First-principles data

rhombohedral CaNaSi4 in R-3m, #166 by r2SCAN -> volume 23 Å³/atom
monoclinic F4O2Rb2W in P21/m, #11 by r2SCAN -> volume 17 Å³/atom